Simulation summary

tetragonal ScNa3F2Br4 (space group I4/mmm); PBE; computed smallest direct gap: 3.570 eV
α-MoTe2; LDA; hole mass (harmonic mean over directions): 1.528 m_e
half-Heusler FeTaSb; WC; bulk modulus: 190 GPa
cubic BiHfLaKO6 (space group F-43m); PBEsol; density: 7.422 g/cm³; mean distance to the nearest neighbour: 2.231 Å; lattice constant a: 8.397 Å; mean distance from the Bi site to its 6 nearest neighbours: 2.169 Å
trigonal Ge2Pb5C5 (space group P3m1); r2SCAN (remark: doubtful: it includes the strain energy of another functional's geometry); formation energy: 1.40 eV per atom
tetragonal TiLaO2Se (space group P4/mmm); PBEsol; volume: 15.9 Å³ per atom
MnCoPt3Ni3 (space group P-4m2); PET-OMat-S (machine-learned potential); formation energy: -0.17 eV per atom
cubic MnKF3, no spin; r2SCAN; energy relative to the ferromagnetic start: 3356 meV per Mn atom
R8 Ge, -1.5% biaxial strain in the (11-20) plane; Tersoff (force field) (remark: doubtful: the reference from which the result counts may be unsound); energy relative to the unstrained cell: 28.05 meV/atom
orthorhombic TiZr3O8 (space group Amm2), at 8 GPa; HSEsol; computed band gap: 4.35 eV
cubic GaLi3 (space group Fm-3m); r2SCAN; formation energy: -0.22 eV per atom
trigonal AlGa3N4 (space group P3m1), +1% biaxial strain in the (0001) plane; GW (G0W0 from PBEsol); computed band gap: 3.70 eV; vs measured: Al0.25Ga0.75N (alloy): optical gap 4.2 eV (film, nanostructure, 10 K, approximate absorption edge, waveguide layer in GaN quantum dot heterostructure, photoluminescence excitation)